Calculated properties

short-circuited TiN(111)/Pca2_1-HfO2(001)/TiN(111) heterostructure with each electrode terminated by its Ti plane, 8-cation-layer film, NaCl-type TiN coherently strained to it, single domain, atomically abrupt interfaces, cubic fluorite as the polarization reference by LDA on r2SCAN+rVV10 geometries (remark: not checked against measurements) => Ez in the film (+z along the out-of-plane polarization) 0.8 MV/cm
w-AlN, zinc substitutional on aluminum complexed with a zinc substitutional on aluminum (Zn_Al–Zn_Al), charge 0, spin 1, about Cs symmetry, nucleus: N with 2 Al at 1.86 to 1.87 Å and 2 Zn at 1.98 to 2.20 Å, with the most spin by r2SCAN on HSE06 geometries (remark: sensitive to the k-mesh) => ¹⁴N nuclear quadrupole coupling constant 5.15 MHz, Voronoi spin population of the atom 0.613 electrons
low quartz (SiO2), iridium interstitial defect (Ir_i), charge +2, spin 1/2, about C1 symmetry, nucleus: O with 2 Si at 1.62 to 1.64 Å, 2.78 Å from the atom with the most spin by HSE06 => a_iso(¹⁷O) -12.9 MHz, ¹⁷O anisotropic hfi parameter (A∥ − a)/2 -4.48 MHz, ¹⁷O NQCC -5.34 MHz, EFG asymmetry parameter η 0.18, Voronoi spin population of the atom 0.031 electrons, s-orbital spin population in the atom's PAW sphere 0.002 electrons
near-interface N vacancy complexed with 2 F atoms for Si3N4 on the polar faces of GaN, 1.4 Å deep in GaN, interface 1, Ga-face (0001) GaN/Si3N4 by TASK (remark: one site in one model; a metastable level in HSE06; the defect moves or rebonds away from this site; the same calculation in HSE06 missed its lab check) => thermodynamic charge-state transition energy (0/-1) from the valence band top of GaN 2.42 eV
gaseous TiCl3(dmae), name: trichloro(2-dimethylaminoethoxo)titanium by G0W0@ωB97X-D3(BJ)//ωB97X-D3(BJ) (remark: not checked against measurements) => ionization energy of occupied level 1, counted from the highest, degenerate levels grouped 10.4 eV, ionization energy of occupied level 2, counted from the highest, degenerate levels grouped 10.5 eV, ionization energy of occupied level 3, counted from the highest, degenerate levels grouped 10.7 eV, ionization energy of occupied level 4, counted from the highest, degenerate levels grouped 11.0 eV, ionization energy of occupied level 5, counted from the highest, degenerate levels grouped 11.6 eV, ionization energy of occupied level 6, counted from the highest, degenerate levels grouped 11.9 eV
aqueous conversion of [Hf(C5HF6O2)(OH)3(H2O)] (octahedral, singlet, ligand bound by 2 carbonyl O) to [Hf(C5HF6O2)(OH)3(H2O)2] (capped octahedral, singlet, ligand bound by 2 carbonyl O), balanced by liquid water; ligand, in any protonation state: hexafluoroacetylacetonate by ωB97M-V/SMD//B3LYP-D4 with 12 explicit outer waters and a learned potential's vibrations (remark: not checked against measurements; unsure by about 10 kJ/mol) => ΔG°(25 °C) 9.0 kJ/mol
amorphous In-Ga-Zn oxide (In:Ga:Zn = 3:1:1), Zn atom (bonded to 4 O at 1.91 to 2.02 Å), defect-free, quenched sample 6 by r²SCAN (remark: such values missed their lab check; a learned potential made the glass) => ⁶⁷Zn NMR quadrupolar coupling parameter C_Q 15.8 MHz, EFG asymmetry parameter η 0.62
NH2/NH-terminated β-Si3N4(0001) (6.0 and 6.0 nm⁻², respectively), etch step (*N)2(*NH)Si(NH2) + HF(g) + HF(g) → (*N)2(*NH)SiF + HF(g) + NH3(g) (HF replacing NH2, with a second HF as the proton's relay), A = 1.50 nm² per surface cell by r2SCAN+rVV10 (remark: the saddle covers only a later part of the step) => difference in zero-point energy between the transition state and the adsorbed state (TS minus adsorbed) 0.03 eV
Pt(CH2CHCH2)2* dissociation into Pt(CH2CHCH2)* and CH2CHCH2* on Pt(111) by rev-vdW-DF2 => Pt-C separation at the saddle point for the dissociating bond 2.55 Å, magnitude of the TS imaginary frequency with the slab atoms held fixed 177 cm^-1, transition-state net Bader charge of the adsorbate 0.18 e, ΔZPE‡ (forward) -0.04 eV
monoclinic Ga2O3, lithium substitutional on gallium complexed with a zinc substitutional on gallium (Li_Ga–Zn_Ga), lowest-energy structure taken separately for each charge by r²SCAN (remark: not checked against measurements) => relaxation volume in charge state 0 7.7 Å^3
SiCl3CH3 on Co/Si-terminated CoSi2(110) by optB88-vdW//rev-vdW-DF2 (remark: the same calculation in rev-vdW-DF2 missed its lab check on binding energies) => Gibbs adsorption energy within the harmonic approximation at 200 °C and 10 Pa 0.63 eV, Gibbs adsorption energy within the harmonic approximation at 300 °C and 10 Pa 0.87 eV, Gibbs adsorption energy within the harmonic approximation at 400 °C and 10 Pa 1.10 eV
zinc-blende Si0.5Ge0.5, tungsten interstitial defect (W_i), an ordered alloy, charge +1, spin 1/2, about C3v symmetry, nucleus: Si with 4 Ge at 2.39 to 2.40 Å, 4.62 Å from the atom with the most spin, mean of 3 alike by HSE06 (remark: sensitive to the k-mesh; the isotropic part lacks core polarization) => A_iso(²⁹Si) -5.87 MHz, A_dip(²⁹Si) (A∥ = A_iso + 2A_dip) -0.35 MHz